{"formula": "BaPdGe2", "sg": "R-3m, no. 166", "xc": "PET-OMAD-S (machine-learned potential)", "volume [Å³ per atom]": 23.1}
{"formula": "HfCu2Ni", "sg": "Pmn2_1, no. 31", "xc": "PET-OMat-S (machine-learned potential)", "volume [Å³ per atom]": 13.7}
{"formula": "Ce2CoNiN", "sg": "P4/mmm, no. 123", "xc": "PBEsol", "volume [Å³ per atom]": 16.7}
{"formula": "Ba2SiS4", "sg": "P2_1/m, no. 11", "xc": "HSE06", "volume [Å³ per atom]": 27.4}
{"formula": "ZrNbSn2Te7Se", "sg": "Pm, no. 6", "xc": "rev-vdW-DF2", "volume [Å³ per atom]": 30.5}
{"formula": "Si2SSe3", "sg": "C2/m, no. 12", "xc": "HSE06+D3", "volume [Å³ per atom]": 29.2}
{"formula": "Hf4Al2S", "sg": "P-1, no. 2", "xc": "r2SCAN", "volume [Å³ per atom]": 19.1}
{"formula": "Zr8Zn4In3Ga", "sg": "Immm, no. 71", "xc": "MACE-MPA-0 (machine-learned potential)", "volume [Å³ per atom]": 20.0}